DFT results

Within r²SCAN+rVV10 on rescaled rev-vdW-DF2 geometries, subsurface interstitial H under the Ni-terminated δ-Ni2Si(100) surface (axes b < a < c, 1.9 H atoms/nm², most stable site 2.15 to 4.3 Å deep) (remark: the same calculation in rev-vdW-DF2 missed its lab check on pure metals; the clean slab may be magnetic) is found to have an energy change per hydrogen atom absorbed from H2 gas (negative if energy is released) of 0.84 eV.